With DFT-PBEsol, we obtain for rhombohedral HfNa2O6Se (space group R-3) an electron band mass of 0.53 m_e.

Calculations on cubic CRu3Ti (space group Pm-3m) with DFT-PBEsol yield a volume per atom of 13 A^3/atom.

With DFT-PBEsol, we obtain for rhombohedral GaIn4P2Sb3 (space group R3m) a lowest optical phonon frequency at Γ (imaginary shown as negative) of 26.05 cm-1.

With PET-OMAD-S+D3(BJ) (machine-learned potential), we obtain for hexagonal Al3As2P (space group P6_3mc) an elastic stiffness constant C44 of 30.59 GPa, a Poisson's ratio (Voigt–Reuss–Hill average) of 0.293, a Vickers hardness (empirical model) of 5.627 GPa, a longitudinal sound velocity vl (polycrystalline) of 6.137 km s⁻¹, a transverse wave speed cT in a polycrystalline solid of 3.321 km s⁻¹ and an elastic-constant Debye temperature TD of 397.2 K.